DFT results

RPBE on r²SCAN geometries gives Re solute in molybdenum silicide (MoSi2) (space group No. 139) (rich limits from the elemental reference phases or the onset of spontaneous vacancy formation, neglecting secondary compound phases) (remark: not checked against measurements; may not be converged with the cell's size; this route is in doubt) an activation energy for interstitial diffusion at equilibrium under Mo-rich conditions, referenced to the most stable site of 8.06 eV and an activation energy for interstitial diffusion at equilibrium under Si-rich conditions, referenced to the most stable site of 9.44 eV.